With r2SCAN on HSE06 geometries, we obtain for B on Al's site next to C on N's site in wurtzite AlN (P63mc) (charge 0, spin 1/2, about C1 symmetry, nucleus: Al with 3 N at 1.87 to 1.88 Å and 1 C at 2.10 Å, 2.1 Å from the atom with the most spin) (remark: the isotropic part lacks core polarization) an a_iso(²⁷Al) of 64.8 MHz and a ²⁷Al dipolar hyperfine coupling b (A∥ = a_iso + 2b) of 16.5 MHz.